Simulation summary

According to BSE on r2SCAN, SOF2 (Cm) has a linear dichroism of the S K edge of 1.87 Mb and a depth of the S K edge's first peak under the conduction band by the Bethe-Salpeter equation of 6.8 eV.